First-principles data

AlH(CH$_3$O)(ads) → Al(CH$_3$O)(ads) + H(ads) on Al-terminated D023-ZrAl$_3$(110) / harmonic transition-state theory on optB88-vdW//rev-vdW-DF2 (remark: the same calculation in rev-vdW-DF2 missed its lab check on barriers) / log10 of the forward rate constant in s⁻¹ at 200 °C 6.5 / log10 of the forward rate constant in s⁻¹ at 300 °C 7.6 / log10 of the forward rate constant in s⁻¹ at 400 °C 8.4 / log10(k$_{rev}$/s⁻¹) at 300 °C, per site at unit coverages 11.9